{"compound": "OI-HfO2", "system": "(100) plane strained biaxially by +1.6%, remaining dimensions unchanged", "method": "HSE06@PBE", "computed E_gap [eV]": 5.83, "observed": "unstrained HfO2 (monoclinic, P21/c): band gap = 6.0 eV (approximate)"}
{"compound": "hexagonal Ga3V3N8", "space_group": "P-6, #174", "method": "DFT (PBEsol)", "remark": "doubtful: the gap is so narrow that the bands may be crossed or inverted", "computed E_gap [eV]": 0.05}
{"compound": "rhombohedral Mg3Zn2O5", "space_group": "R-3m, #166", "method": "HSEsol", "computed E_gap [eV]": 4.64}
{"compound": "orthorhombic Na2Si2Se5", "space_group": "Cmcm, #63", "system": "-0.75% biaxial strain parallel to (100)", "method": "DFT-LDA", "computed E_gap [eV]": 2.22}